First-principles data

[r2SCAN+rVV10 on rescaled r2SCAN geometries] Ta₂AlC (space group P6₃/mmc, no. 194), one H atom captured by the Ta monovacancy, H adjacent to 1 Al and 2 Ta, including the cost of creating the Ta vacancy, relative to gas-phase H₂ and pure tantalum (remark: not checked against measurements): solution energy (without zero-point energy) = 3.35 eV, solution energy (with zero-point energy from r2SCAN) = 3.44 eV
[transition-state theory on RPBE//r2SCAN+rVV10] pristine Ir(111) surface, etch step HCl(g) → Cl (on 1 Ir) + H (on 1 Ir) (HCl breaking its H-Cl bond), 1.02 nm² surface cell (remark: not checked against measurements): log10 of the rate of crossing the barrier in s⁻¹ (from the gas at 1 Torr, per free site, 600 °C) = 1.5
[r2SCAN+rVV10] wurtzite-type GaN doped with zinc on 2.08% of the cation sites and oxygen on 2.08% of the anion sites, zero stress, one Ga₄₇ZnN₄₇O special quasirandom structure (SQS) (remark: not checked against measurements): lattice constant a = 3.178 Å, lattice constant c = 5.176 Å
[optB88-vdW//rev-vdW-DF2] NHN* dissociation to N₂* + H* at the (111) surface of nickel (remark: not checked against measurements): reaction energy (each species adsorbed separately) = -1.14 eV
[LDA] bilayer H-MoTe₂ with 3R-type AbA BcB stacking, in-plane lattice strained +2% along both axes, site letters run upward, cations lowercase and anions uppercase (remark: not checked against measurements): interlayer spacing between the facing atomic planes = 3.265 Å, electrostatic potential step (vacuum above minus below) = -82.8 mV, interlayer shear mode of rigid layers = 19.1 cm-1, interlayer breathing mode of rigid layers = 26.3 cm-1, splitting of the top two valence bands at K = 99 meV, mean electrostatic potential at the upper layer's atoms minus the lower's = -78.5 mV
[PBEsol ΔSCF on r2SCAN+rVV10 geometries] α-cristobalite SiO₂(101) surface with 4.9 single silanol groups per nm², C atom (in C2H6NSi; bonded to 3 H and N) of the adsorbed product of the step O-SiH(NMe2)2* → O-SiH(NMeCH2)* + HNMe2 (earlier: SiH(NMe2)3 binds at O-H and loses NMe2 as HNMe2), θ = 0.61 nm⁻² (remark: not checked against measurements; the product may have lower forms): core-level C 1s binding-energy shift (relative to C bonded to 3 H and N in gaseous SiH(NMe2)3) = 0.27 eV
[r2SCAN] zinc-blende Si₀.₅Ge₀.₅, tin substituting for germanium next to interstitial fluorine (Sn_Ge–Fᵢ), ordered alloy, charge state -1 (remark: such values missed their lab check; one k-point can split like atoms by about 0.3 eV; the frozen core may make Si's shifts 10 to 20% too large): initial-state Si 2p binding-energy shift from the perfect crystal (one atom 0.4 Å from the defect's centre) = -0.08 eV, initial-state Si 2p binding-energy shift from the perfect crystal (mean over 3 atoms 4.0 Å from the defect's centre, the lower in value of 2 sorts there) = -0.42 eV, initial-state Si 2p binding-energy shift from the perfect crystal (mean over 3 atoms 4.0 Å from the defect's centre, the higher in value of 2 sorts there) = -0.30 eV
[a collision-limit estimate on ωB97M(2)//PBE0-D3(BJ)] the gas-phase reaction [BaH2]2 → 2 BaH2 (remark: not checked against measurements): log10 of an upper bound on the high-pressure rate constant in s⁻¹ (200 °C) = -6.9, log10 of an upper bound on the high-pressure rate constant in s⁻¹ (300 °C) = -2.4, log10 of an upper bound on the high-pressure rate constant in s⁻¹ (400 °C) = 0.7
[ωB97M-V/SMD//B3LYP-D4] Ge–Te bond scission in GeH₂(OH)-TeGeH₃, a molecular model of GeTe, via acidic hydrolysis with H₃O⁺ in water, 3 further explicit waters, etchant at 1 mol/L, a second alternative to the lowest path found, direct path with no adduct (remark: this method missed its lab check; the vibrations don't confirm a saddle; probably too high, as the hydronium must stay beside the bond): Gibbs energy barrier at 25 °C (largest rise from the reactants or any minimum reached first) = 107.9 kJ/mol
[LDA] wurtzite AlN with 8.33% Sc on the cation sublattice, film orientation (0001), +1% biaxial strain, single quasi-random Al₄₄Sc₄N₄₈ supercell, mono-domain (remark: not checked against measurements): piezoelectric constant e33 = 2.16 C/m², piezoelectric constant e31 = -0.66 C/m², piezoelectric constant e15 = -0.27 C/m², piezoelectric constant e31,f of a clamped film = -1.59 C/m²
[rev-vdW-DF2//r2SCAN+rVV10] SiPh(OMe)3 adsorbed on bare α-MoO3(010), associative (non-dissociative) adsorption at 0.77 nm⁻² (remark: not checked against measurements): adsorption energy (negative if bound) = -0.49 eV
[B2GP-PLYP-D3(BJ)//ωB97X-D3(BJ)] gaseous FeCl2(CO), name: carbonyldichloroiron (remark: not checked against measurements): vertical ionization energy = 9.75 eV, adiabatic ionization energy = 9.53 eV
[r2SCAN-D4//ωB97X-D3(BJ)] gas-phase ligand-exchange intermediate (reactants WCl₆ + AlI₃, products WCl₅I + AlClI₂), 2S+1 = 1, bonds present: old and new, off-path structure (remark: not checked against measurements): enthalpy at 298 K relative to the separated reactants = 35.6 kJ/mol
[HSE06 on r2SCAN geometries] a-InGaZnO₄ (cooling rate 270 K/ps), O atom (bonded to 1 In, 1 Ga and 1 Zn; 3.00 Å from the defect) at an O vacancy holding one H (charge +1; as H on metal; the missing O was bonded to 2 In and 1 Ga; nearest metals Ga at 1.5 Å, In at 2.2 Å, In at 2.7 Å, Ga at 3.5 Å and Ga at 3.6 Å) (remark: such values missed their lab check; a learned potential made the glass): quadrupole coupling C_Q of ¹⁷O = 5.96 MHz
[scalar-relativistic LDA] pair of neutral C and Y atoms in vacuum, lowest-energy state found, classical scattering from the repulsive branch, as a function of c.m. collision energy (remark: not checked against measurements): momentum-transfer cross section (at 100 eV) = 2.45 Å², momentum-transfer cross section (at 300 eV) = 1.44 Å², momentum-transfer cross section (at 1000 eV) = 0.659 Å², momentum-transfer cross section (at 3000 eV) = 0.284 Å²
[HSE06 + Boltzmann transport with a constant mean free path] Lu₃Ni₈Al (space group P6₃/mmc, no. 194), crystal structure from r2SCAN (remark: the same calculation in r2SCAN missed its lab check): apparent carrier density from the size of the mean Hall coefficient at 295 K = 2.45 ×10²² cm⁻³, Hall mobility at 295 K per nm of mean free path = 1.37 cm²/(V s)
[PBE0-D3(BJ)//ωB97X-D3(BJ)] gaseous Mo(tBu)Cl5, name: (tert-butyl)pentachloromolybdenum (remark: not checked against measurements; the neutral has a lower form): vertical ionization energy = 9.06 eV, adiabatic ionization energy (the cation is rearranged) = 6.21 eV, vertical electron affinity = 3.71 eV
[ωB97M-V/SMD//B3LYP-D4 with no outer waters] aqueous complexation reaction [Ru(H₂O)₆]3+ + N₂H₄ = [Ru(N₂H₄)(H₂O)₅]3+ + H₂O, ligand, in any protonation state: hydrazine (remark: this method missed its lab check; the method's mean absolute error on like measurements is 8.1 log units): log10 of the binding constant at 25 °C = 13.0, standard Gibbs energy of reaction at 25 °C = -74.0 kJ/mol
[LDA] wurtzite GaN with 16.7% Gd on the cation sublattice, zero stress, one Ga₄₀Gd₈N₄₈ special quasirandom structure (SQS), single-domain (remark: not checked against measurements): elastic constant C11 = 286 GPa, elastic constant C12 = 134 GPa, elastic constant C13 = 117 GPa, elastic constant C33 = 289 GPa, elastic constant C44 = 73 GPa
[ωB97M-V/C-PCM//B3LYP-D4] aqueous-phase scission of the tantalum–oxygen bond in TaO(OH)₂-OTaO(OH)₂ (a molecular model for Ta₂O₅) by NH₃, 1 M etchant, 3 more waters treated explicitly, bond from the metal to the incoming group forms first (remark: this method missed its lab check; the change with temperature is unreliable; the metal has fewer neighbors than in many solids, so may react far more easily than its film; the metal may hold too few waters; ωB97M-V's barriers on metals are below measured ones; forms with a further bridge, which can be much lower, were left out): log10 of the Eyring rate per bond in s⁻¹ (80 °C, 1 mol/L of etchant) = 0.0
[CCSD(T)//ωB97X-D3(BJ)] dissociative electron attachment to gas-phase WHF₄ yielding H⁻ and WF₄ (remark: not checked against measurements): thermochemical threshold energy at 0 K = 1.54 eV
[transition-state theory on r2SCAN+rVV10] pristine Cu(111), reaction SiH3(NiPr2) → SiH2(NiPr2)* + H* (SiH3(NiPr2) = (diisopropylamino)silane), cell footprint 0.88 nm², gas pressure set to 10 Pa (remark: this method missed its lab check on sticking probabilities; no saddle was found): log10 of the reaction probability per collision (250 °C) = 0.0
[r2SCAN-D4//PBE0-D3(BJ)] gas-phase reaction BH2(iBu) → BH3 + Me2C=CH2 (remark: not checked against measurements): reaction enthalpy at 298 K = 126.1 kJ/mol
[r2SCAN+rVV10//rev-vdW-DF2] SiH₄ on the (110) surface of molybdenum precovered with 10.7 silicon atoms per nm², surface cell area 1.12 nm² (remark: the same calculation in rev-vdW-DF2 missed its lab check on clean surfaces): adsorption energy (negative if bound) = -0.26 eV
[PBE0-D3(BJ)//ωB97X-D3(BJ)] electron-impact fragmentation of AsH₂(NH₂) gas into the cation AsH(NH₂)⁺ and the atomic anion H⁻ (remark: not checked against measurements): thermochemical threshold energy at 0 K = 9.66 eV
[HSE06 (partly with r2SCAN force constants) + T-matrix and Boltzmann transport] wurtzite GaN (space group P63mc), Ba on Ga's site, charge -1, no free-carrier scattering, 1e20 defects/cm³, averaged over directions (remark: the same calculation in r2SCAN missed its lab check on dopants that give free carriers; the defect's scattering is probably a little low; from a small supercell, whose images affect the defect strongly): lattice thermal conductivity at 300 K (free paths limited by boundaries to 20 nm) = 15.6 W/(m K), lattice thermal conductivity at 300 K (free paths limited by boundaries to 100 nm) = 31.4 W/(m K), lattice thermal conductivity at 300 K (free paths limited by boundaries to 1000 nm) = 49.5 W/(m K)
[HSE06 (relaxed in HSE06) + transition-state theory with r2SCAN prefactors] missing oxygen atom in amorphous In-Ga oxide with an In-to-Ga atomic ratio of 1:2, number of atoms: 180, sample index: 7 (remark: a learned potential made the glass; not checked against measurements): log10 of the defect's diffusivity in cm²/s (at 100 °C, Fermi level at the conduction band minimum, with trapping at charge 0) = -27.6, log10 of the defect's diffusivity in cm²/s (at 200 °C, Fermi level at the conduction band minimum, with trapping at charge 0) = -21.9, log10 of the defect's diffusivity in cm²/s (at 300 °C, Fermi level at the conduction band minimum, with trapping at charge 0) = -18.2, log10 of the defect's diffusivity in cm²/s (at 400 °C, Fermi level at the conduction band minimum, with trapping at charge 0) = -15.6
[B3LYP-D4/C-PCM with no outer waters] aqueous C3H8NO2⁺, singlet, protonated at amine N and carboxyl O; ligand, in any protonation state: β-alaninate: O-H bond length of the most positive H = 0.977 Å, zero-point energy = 321.2 kJ/mol
[LDA] anatase polymorph of TiO₂ with 1 Zn and 2 Sb incorporated substitutionally at Ti sites for every 8 formula units, stress-free P2 structure, lowest-energy arrangement identified, parent anatase axes, a ≤ b (remark: not checked against measurements; includes local shifts around the defects): mean polar displacement of Ti along a = 0.012 Å, mean polar displacement of Ti along b = 0.012 Å, mean polar displacement of Ti along c = 0.000 Å, ionic polarization from formal charges = 1.8 μC/cm²
[rev-vdW-DF2] hydrogen transfer from adsorbed (CH₃)₂NNH₂ to the N-terminated ε-TaN(101̄1) surface to form adsorbed CH₃N(CH₃)NH (remark: this method missed its lab check): activation barrier from the adsorbed reactant = 0.42 eV, energy of the transition state relative to the gas-phase reactant = -1.64 eV
[LC-ωPBE-D3(BJ)/SMD//B3LYP-D4] Si(OH)F-Si bond hydrolysis on model Si(100) (edge of a Si10 cage, H caps, water as reactant and solvent), +3 explicit H2O, pure H2O, direct, no adduct (remark: this method missed its lab check): Gibbs energy of the reactant complex relative to the separated reactants (25 °C) = 5.9 kJ/mol, Gibbs energy of the first transition state relative to the separated reactants (Si-O forms, Si-Si breaks and 2 H transfers, 25 °C) = 89.3 kJ/mol, Gibbs energy of the intermediate relative to the separated reactants (with the bond broken and a new group on the center, 25 °C) = 71.1 kJ/mol, Gibbs energy of the second transition state relative to the separated reactants (2 H transfers, 25 °C) = 68.5 kJ/mol, Gibbs energy of the product complex relative to the separated reactants (25 °C) = -72.5 kJ/mol
[rev-vdW-DF2] SiH adsorbate on Ru/Si-terminated RuSi(110) in the CsCl structure (remark: this method missed its lab check): formation energy (against SiH4(g) and H2(g)) = -0.48 eV